First-principles data

formula & space group & case & theory & remark & result \\
\hline
MgLa₂PtO₆ & P2₁/c, no. 14 & - & LDA & doubtful & electron effective mass m* 1.92 m0 \\
Lu₃Sc₃Ru₄Al₂ & I4/mmm, no. 139 & - & OFR2 & doubtful: it includes the strain energy of another functional's geometry & formation enthalpy -0.52 eV per atom \\
Mg₄YAg & Pmma, no. 51 & substitutional calcium on the magnesium site (next to 2 Ag, 8 Mg and 2 Y), 1/16 substitution & PBEsol & - & electronic DOS in a window of about ±0.4 eV centered on the Fermi energy 0.553 states/eV per atom \\
ScZr₂Bi & Cmcm, no. 63 & - & BEEF-vdW & doubtful: it includes the strain energy of another functional's geometry & formation enthalpy -0.34 eV per atom \\
beta-Ge₃N₄ & P6₃/m, no. 176 & substitutional nickel on the germanium site, x_Ni = 4.17% & LDA & - & net magnetic moment of the simulation cell (spin only) 4 μB; maximum atom-resolved spin moment 1.678 μB \\
Ta₇Rh₆ & R3̄m, no. 166 & (101̄1)-oriented surface, film thickness 8.8 Å & PBEsol & - & calculated Eg 0.00 eV \\
Mg₂AgF₅ & Cmcm, no. 63 & neutral fluorine monovacancy (site 1 of 3), 48 atoms per supercell & GW (G0W0 from r2SCAN) & - & calculated energy of the lowest unoccupied state relative to the highest occupied state 2.637 eV \\
ScZrPtPd & F4̄3m, no. 216 & - & r2SCAN-L & doubtful: it includes the strain energy of another functional's geometry & formation enthalpy -0.90 eV per atom \\
Mg₂La₃In₄ & C2/m, no. 12 & (010)-oriented surface, film thickness 7.4 Å & HSE06 & - & WF 3.57 eV \\
CaLa₂CSn & P4/mmm, no. 123 & neutral lanthanum self-interstitial, 30 atoms per supercell & r2SCAN & - & maximum displacement of a host atom from its unrelaxed position 0.575 Å \\
HfSiC₂ & P4̄m2, no. 115 & neutral hafnium monovacancy, 32-site supercell, all Δμ = 0 relative to the elemental phases & HSE06 & doubtful: it includes the strain energy of another functional's geometry & defect formation enthalpy ΔHf 4.33 eV \\
gamma-TiAl & P4/mmm, no. 123 & - & SOGGA & - & electronic DOS in a window of about ±0.4 eV centered on the Fermi energy 0.905 states/eV per atom \\
SrTlSCl & R3m, no. 160 & substitutional nitrogen on the sulfur site, 1/7 substitution & HSE06 & doubtful: differences from other cells or methods may come from unequal k-meshes, smearings or other settings & maximum atom-resolved spin moment 0.542 μB \\
ordered VMoGe₁.₅Si₂.₅ & Amm2, no. 38 & substitutional tungsten on the vanadium site (next to 3 Ge and 7 Si), 1/6 substitution & MS-PBEl & - & electronic DOS in a window of about ±0.4 eV centered on the Fermi energy 0.328 states/eV per atom \\
AgCuIn₂Sn₂S₈ & Imm2, no. 44 & neutral sulfur monovacancy (next to 1 Cu, 2 In and 1 Sn), 28-site supercell, all Δμ = 0 relative to the elemental phases & SCAN+rVV10 & doubtful: it includes the strain energy of another functional's geometry & defect formation enthalpy ΔHf 2.39 eV \\
KLiO & Cmce, no. 64 & - & r2SCAN+D4 & - & V/N 14.4 A^3/atom \\